First-principles data

According to r²SCAN, an O vacancy with added 2 F near the interface of amorphous Al2O3 on β-Ga2O3(-201) (1.1 Å into the β-Ga2O3 from interface 1) (remark: one site in one model; not checked against measurements) has a binding energy (positive if bound) relative to 2 separate atoms of interstitial F 4.5 Å into the β-Ga2O3 (Fermi level at mid-gap of β-Ga2O3) of 5.54 eV and a binding energy (positive if bound) relative to 2 separate atoms of interstitial F 4.5 Å into the β-Ga2O3 (Fermi level at the CBM of β-Ga2O3) of 2.52 eV.